According to optB88-vdW//rev-vdW-DF2, Ta(NH)Br3* → TaBr3* + NH* on TaN(10-11) (ε phase, N-term.) (remark: the same calculation in rev-vdW-DF2 missed its lab check; the saddle has no imaginary mode on a rigid slab; the barrier may be too low, as DFT didn't follow the whole path) has an activation energy from the adsorbed reactant of 0.53 eV.

At the optB88-vdW//rev-vdW-DF2 level, the H-transfer step from adsorbed CH2CHCHC to the Ru(10-11) surface, CH2CHCHC* → CHCHCHC* + H* (remark: the same calculation in rev-vdW-DF2 missed its lab check) shows an activation energy from the adsorbed reactant of 0.41 eV.

At the optB88-vdW//rev-vdW-DF2 level, CHCHCHCHCH(a) → CHCHCH(a) + C2H2(a), RhAl(110), Al/Rh termination (remark: the same calculation in rev-vdW-DF2 missed its lab check) shows an activation energy from the adsorbed reactant of 1.02 eV.

At the rev-vdW-DF2 level, the reaction CO* → C* + O* on Si-terminated CoSi2(111) precovered with 3.6 CO per nm² (1.12 nm² cell) (remark: this method missed its lab check on clean surfaces' barriers) shows an activation energy from the adsorbed reactant of 2.19 eV, an E_a of the reverse step, with the products adsorbed apart as the reference of 0.57 eV, an energy of the activated complex relative to the reactant in the gas phase of 1.28 eV and a difference in gas-referenced transition-state energy between the covered and clean surfaces (covered − clean) of 0.66 eV.

At the RPBE//rev-vdW-DF2 level, CH4(ads) → CH3(ads) + H(ads) on Al-terminated γ-TiAl(110) shows an activation energy from the adsorbed reactant of 1.77 eV and an energy of the activated complex relative to the reactant in the gas phase of 1.81 eV.

According to RPBE//rev-vdW-DF2, splitting of chemisorbed Rh(CH2CHCH) into a rhodium adatom and adsorbed CH2CHCH on Rh(211) (remark: the saddle has no imaginary mode on a rigid slab) has an activation energy from the adsorbed reactant of 0.45 eV.

According to RPBE//rev-vdW-DF2, I transfer from Al(Me-amd)I* to the Al/Ir-terminated IrAl(110) surface to give Al(Me-amd)* and I* (Me-amd: N,N'-dimethylacetamidinate) has an activation energy from the adsorbed reactant of 0.10 eV.

At the rev-vdW-DF2 level, Ti(NH2)(HI)(a) → Ti(NH2)(a) + HI(a), TiN(100), N/Ti termination (remark: this method missed its lab check; the top lies below the separated reactants or products) shows an activation energy from the adsorbed reactant of 0.55 eV.

At the rev-vdW-DF2 level, the reaction MoF5* → MoF4* + F* on Mo/N-terminated β-Mo2N(001) (remark: this method missed its lab check; it probably has a faster way to split) shows an activation energy from the adsorbed reactant of 0.94 eV and an energy of the activated complex relative to the reactant in the gas phase of -4.54 eV.

According to optB88-vdW//rev-vdW-DF2, the reaction Ti(CH3)2Cp2* → Ti(CH3)Cp2* + CH3* on Si-terminated C54-TiSi2(111) (remark: the same calculation in rev-vdW-DF2 missed its lab check; the barrier may be too low, as DFT didn't follow the whole path) has an activation energy from the adsorbed reactant of 0.19 eV and an energy of the activated complex relative to the reactant in the gas phase of -0.62 eV.

At the RPBE//rev-vdW-DF2 level, C2 dissociation (C2* → 2 C*) over Ir(211) shows an activation energy from the adsorbed reactant of 1.43 eV.

At the optB88-vdW//rev-vdW-DF2 level, the reaction Ru(acac)(CO)2* → Ru(acac)(CO)* + CO* on Ru/Si-terminated CsCl-type RuSi(110) (acac: acetylacetonate) (remark: the same calculation in rev-vdW-DF2 missed its lab check) shows an activation energy from the adsorbed reactant of 0.47 eV.